HfCrB4 (Cmmm) by DFT-PBE → density 8.50 g/cm3, decomposition energy ΔEd (compound minus competing phases) 35 meV/atom, atomisation energy per atom 6.60 eV atom⁻¹, density of states at the Fermi level 0.30 per eV per atom
CuPtFe (Imm2, orthorhombic) by DFT-r2SCAN → density 13.24 g/cm3, decomposition energy ΔEd (compound minus competing phases) 24 meV/atom, atomisation energy per atom 4.96 eV atom⁻¹, density of states at the Fermi level 0.48 per eV per atom
In2Al5P7 (P3) by DFT-r2SCAN → density 3.15 g/cm3, decomposition energy ΔEd (compound minus competing phases) 9 meV/atom, atomisation energy per atom 3.95 eV atom⁻¹
V2CsF6 (Imma, orthorhombic) by DFT-r2SCAN → density 4.03 g/cm3, atomisation energy per atom 4.96 eV atom⁻¹, density of states at the Fermi level 0.21 per eV per atom
LaGdSb4 (Cmc21) by DFT-r2SCAN → density 7.28 g/cm3, decomposition energy ΔEd (compound minus competing phases) 26 meV/atom, atomisation energy per atom 3.97 eV atom⁻¹, density of states at the Fermi level 0.25 per eV per atom
TlBa2InS4 (Ama2) by r2SCAN+rVV10 → density 5.53 g/cm3, decomposition energy ΔEd (compound minus competing phases) 37 meV/atom, atomisation energy per atom 4.27 eV atom⁻¹
L12 Ni3Co by DFT-r2SCAN → density 9.20 g/cm3, decomposition energy ΔEd (compound minus competing phases) 26 meV/atom, atomisation energy per atom 4.66 eV atom⁻¹, density of states at the Fermi level 1.11 per eV per atom
MoCsCl4 (P4/mmm, tetragonal) by r2SCAN+U+rVV10 → density 3.20 g/cm3, decomposition energy ΔEd (compound minus competing phases) 157 meV/atom
IrNiSr2O6 (I4/m, tetragonal) by DFT-r2SCAN → density 7.19 g/cm3, decomposition energy ΔEd (compound minus competing phases) -32 meV/atom, atomisation energy per atom 5.17 eV atom⁻¹
TcOsSrKO6 (F-43m, cubic) by DFT-r2SCAN → density 6.99 g/cm3, atomisation energy per atom 5.35 eV atom⁻¹
MoCuCsSe4 (I-4, tetragonal) by r2SCAN+rVV10 → density 5.07 g/cm3, decomposition energy ΔEd (compound minus competing phases) 4 meV/atom, atomisation energy per atom 3.85 eV atom⁻¹
Be2Nb5Si (I4/mcm, tetragonal) by DFT-r2SCAN → density 7.03 g/cm3, decomposition energy ΔEd (compound minus competing phases) -26 meV/atom, atomisation energy per atom 5.92 eV atom⁻¹, density of states at the Fermi level 0.73 per eV per atom
FePb2SbO6 (Amm2, orthorhombic) by r2SCAN+U → density 8.76 g/cm3, decomposition energy ΔEd (compound minus competing phases) 85 meV/atom
TiOF2 (P3_121, trigonal) by DFT-r2SCAN → density 3.06 g/cm3, decomposition energy ΔEd (compound minus competing phases) -53 meV/atom, atomisation energy per atom 5.89 eV atom⁻¹ [observed: TiOF2 (cubic, Pm-3m): density 3.09 g/cm³ (X-ray diffraction)]
NiLiSi (P4/nmm, tetragonal) by DFT-r2SCAN → density 3.58 g/cm3, decomposition energy ΔEd (compound minus competing phases) 77 meV/atom, atomisation energy per atom 4.00 eV atom⁻¹, density of states at the Fermi level 0.36 per eV per atom
FeLiO2 (Pmmn, orthorhombic) by DFT-r2SCAN → density 4.40 g/cm3, decomposition energy ΔEd (compound minus competing phases) 40 meV/atom, atomisation energy per atom 4.87 eV atom⁻¹ [observed: FeLiO2 (cubic, Fm-3m): density 4.368 g/cm³ (single crystal)]
Pd2NiRb3F9 (P-3m1, trigonal) by r2SCAN+U → density 5.14 g/cm3
MgHo2Si2 (P4/mbm, tetragonal) by DFT-PBE → density 6.38 g/cm3, decomposition energy ΔEd (compound minus competing phases) -47 meV/atom, density of states at the Fermi level 0.32 per eV per atom
ZrI2 (P31m, trigonal) by r2SCAN+D3 → density 5.78 g/cm3
FeGe2Se5 (C222_1, orthorhombic) by DFT-r2SCAN → density 4.76 g/cm3, decomposition energy ΔEd (compound minus competing phases) 28 meV/atom, atomisation energy per atom 3.45 eV atom⁻¹
Os4EuB4 (P4_2/nmc, tetragonal) by DFT-r2SCAN → density 14.67 g/cm3, decomposition energy ΔEd (compound minus competing phases) 178 meV/atom, atomisation energy per atom 6.79 eV atom⁻¹, density of states at the Fermi level 0.84 per eV per atom
fcc La (Fm-3m, cubic) by DFT-r2SCAN → density 6.25 g/cm3, atomisation energy per atom 3.92 eV atom⁻¹, density of states at the Fermi level 1.97 per eV per atom [observed: density 6.17 g/cm³ (β (cubic)); La (P63/mmc): cohesive energy 4.47 eV per atom (0 K)]
Sn2EuSrO6 (Cmmm, orthorhombic) by DFT-r2SCAN → density 7.11 g/cm3, decomposition energy ΔEd (compound minus competing phases) 46 meV/atom, atomisation energy per atom 5.20 eV atom⁻¹, density of states at the Fermi level 0.34 per eV per atom
AlCo2Y2 (Immm, orthorhombic), spin-unpolarized by DFT-r2SCAN → density 5.84 g/cm3, atomisation energy per atom 4.49 eV atom⁻¹, density of states at the Fermi level 0.85 per eV per atom